Calculated properties

compound	symmetry	experiment	theory	result
β-brass (CuZn)	-	-	DFT (r2SCAN)	mean linear thermal expansion coefficient at 300 K within the full quasi-harmonic approximation (r2SCAN) 21.3 ×10⁻⁶ K⁻¹; absolute ratio of negative- to positive-Grüneisen mode contributions to thermal expansion at 300 K, calculated with r²SCAN 0.00 %
Sc3HfIr8Al4	Pm-3m	-	DFT (r2SCAN)	mean linear thermal expansion coefficient at 300 K within the full quasi-harmonic approximation (r2SCAN) 7.8 ×10⁻⁶ K⁻¹; absolute ratio of negative- to positive-Grüneisen mode contributions to thermal expansion at 300 K, calculated with r²SCAN 0.00 %; per-kelvin thermal expansion mismatch stress on a silicon wafer (using the r2SCAN expansivity) 1.10 MPa/K
hexagonal ScNb3O6	P6322, hexagonal	-	DFT (r2SCAN)	mean linear thermal expansion coefficient at 300 K within the full quasi-harmonic approximation (r2SCAN) 6.0 ×10⁻⁶ K⁻¹; absolute ratio of negative- to positive-Grüneisen mode contributions to thermal expansion at 300 K, calculated with r²SCAN 0.00 %; lattice heat conductivity over linear thermal expansivity (λ_lat/α) at 300 K with the r2SCAN functional 4.46 MW/m
FeAl3N4	P63mc	-	DFT (r2SCAN)	mean linear thermal expansion coefficient at 300 K within the full quasi-harmonic approximation (r2SCAN) 3.0 ×10⁻⁶ K⁻¹; absolute ratio of negative- to positive-Grüneisen mode contributions to thermal expansion at 300 K, calculated with r²SCAN 4 %
orthorhombic AgZn3	Pnma, orthorhombic	-	DFT (r2SCAN)	mean linear thermal expansion coefficient at 300 K within the full quasi-harmonic approximation (r2SCAN) 28.9 ×10⁻⁶ K⁻¹; absolute ratio of negative- to positive-Grüneisen mode contributions to thermal expansion at 300 K, calculated with r²SCAN 0.00 %; product of the modulus of elasticity E and the squared mean coefficient of linear thermal expansion at 300 K from r²SCAN 55.2 J/(m³ K²)
monoclinic AlNbO4	-	-	DFT (r2SCAN)	mean linear thermal expansion coefficient at 300 K within the full quasi-harmonic approximation (r2SCAN) 3.5 ×10⁻⁶ K⁻¹; absolute ratio of negative- to positive-Grüneisen mode contributions to thermal expansion at 300 K, calculated with r²SCAN 15 %; lowest linear thermal expansion coefficient in any direction at 300 K (r2SCAN) 2.5 ×10⁻⁶ K⁻¹; maximum coefficient of linear thermal expansion in any direction at 300 K (r2SCAN) 4.8 ×10⁻⁶ K⁻¹; difference between the largest and smallest axial coefficients of thermal expansion at 300 K from r2SCAN 2.3 ×10⁻⁶ K⁻¹; lowest axial thermal expansion coefficient α_min at 300 K from r²SCAN 2.5 ×10⁻⁶ K⁻¹
cubic Dy8CP6	Fm-3m, cubic	-	DFT (r2SCAN)	mean linear thermal expansion coefficient at 300 K within the full quasi-harmonic approximation (r2SCAN) 8.4 ×10⁻⁶ K⁻¹; absolute ratio of negative- to positive-Grüneisen mode contributions to thermal expansion at 300 K, calculated with r²SCAN 0.00 %; r2SCAN thermal pressure coefficient in the high-temperature limit 2.26 MPa/K
hexagonal Li3Pd2Be13	P-6m2, hexagonal	-	DFT (r2SCAN)	mean linear thermal expansion coefficient at 300 K within the full quasi-harmonic approximation (r2SCAN) 13.7 ×10⁻⁶ K⁻¹; absolute ratio of negative- to positive-Grüneisen mode contributions to thermal expansion at 300 K, calculated with r²SCAN 0.00 %
YBO3	R-3c	-	DFT (r2SCAN)	mean linear thermal expansion coefficient at 300 K within the full quasi-harmonic approximation (r2SCAN) 2.4 ×10⁻⁶ K⁻¹; absolute ratio of negative- to positive-Grüneisen mode contributions to thermal expansion at 300 K, calculated with r²SCAN 44 %
tetragonal FeAlN2	P-4m2, tetragonal	-	DFT (r2SCAN)	mean linear thermal expansion coefficient at 300 K within the full quasi-harmonic approximation (r2SCAN) 3.0 ×10⁻⁶ K⁻¹; absolute ratio of negative- to positive-Grüneisen mode contributions to thermal expansion at 300 K, calculated with r²SCAN 6 %; lattice heat conductivity over linear thermal expansivity (λ_lat/α) at 300 K with the r2SCAN functional 45.29 MW/m
zircon-type YAsO4	-	-	DFT (r2SCAN)	mean linear thermal expansion coefficient at 300 K within the full quasi-harmonic approximation (r2SCAN) 3.9 ×10⁻⁶ K⁻¹; absolute ratio of negative- to positive-Grüneisen mode contributions to thermal expansion at 300 K, calculated with r²SCAN 17 %; lattice heat conductivity over linear thermal expansivity (λ_lat/α) at 300 K with the r2SCAN functional 3.53 MW/m
delafossite CuAlO2	R-3m, rhombohedral	linear thermal expansion coefficient 11 10⁻⁶/K (delafossite, along a)	DFT (r2SCAN)	mean linear thermal expansion coefficient at 300 K within the full quasi-harmonic approximation (r2SCAN) 6.6 ×10⁻⁶ K⁻¹; absolute ratio of negative- to positive-Grüneisen mode contributions to thermal expansion at 300 K, calculated with r²SCAN 0.00 %